{"compound": "hexagonal La5Si3O", "space_group": "P63/mcm", "system": "B_{O} defect, 1 in 4", "method": "BLYP", "remark": "doubtful: it includes the strain energy of another functional's geometry", "substitution energy [eV]": 6.41}
{"compound": "trigonal ZnHg5Te6", "space_group": "P3m1", "system": "Cd_{Hg} defect (site 3 of 5), 1 in 15", "method": "DFT (r2SCAN)", "substitution energy [eV]": -0.70}
{"compound": "Ca6Mg2O", "space_group": "Fm-3m", "system": "P substituting for O, 1 in 4", "method": "DFT (LDA)", "remark": "doubtful: it includes the strain energy of another functional's geometry", "substitution energy [eV]": 3.80}
{"compound": "wurtzite-derived Zn2PN3", "system": "Sn_{Zn} defect, 1 in 12", "method": "TM", "remark": "doubtful: it includes the strain energy of another functional's geometry", "substitution energy [eV]": 3.16}
{"compound": "monoclinic ordered Si0.5Ge0.375Sn0.125", "space_group": "C2", "system": "Sb_{Sn} defect, 1 in 6", "method": "MACE-MPA-0 (machine-learned potential)", "substitution energy [eV]": 0.18}
{"compound": "1T-NbS2", "system": "Ge_{Nb} defect, 1 in 9", "method": "r2SCAN+SOC", "remark": "doubtful: it includes the strain energy of another functional's geometry", "substitution energy [eV]": 2.79}
{"compound": "tetragonal InCu2BaS4", "space_group": "I-42m", "system": "Al_{In} defect, 1 in 4", "method": "DFT-PBEsol", "substitution energy [eV]": -1.34}
{"compound": "tetragonal Bi2SnGa2", "space_group": "I4/mmm", "system": "Pb_{Sn} defect, 1 in 5", "method": "DFT-PBEsol", "substitution energy [eV]": 0.05}
{"compound": "Sr2Pd4P3Sb", "space_group": "P-4m2", "system": "Sn substituting for Sb, 1 in 4", "method": "DFT (r2SCAN)", "substitution energy [eV]": 0.05}
{"compound": "trigonal Zn2Ag2Sr3P4", "space_group": "P-3m1", "system": "As_{P} defect (3-fold site), 1 in 12", "method": "hybrid DFT (HSE06)", "substitution energy [eV]": -0.01}
{"compound": "β-GaSe", "space_group": "P63/mmc", "system": "Nb substituting for Ga, 1 in 16", "method": "r2SCAN+D3(BJ)", "substitution energy [eV]": 2.00}
{"compound": "perovskite TiYO3", "system": "Cl_{O} defect (5-fold site), 1 in 24", "method": "r2SCAN+D3(BJ)-ATM", "remark": "doubtful: it includes the strain energy of another functional's geometry", "substitution energy [eV]": 4.85}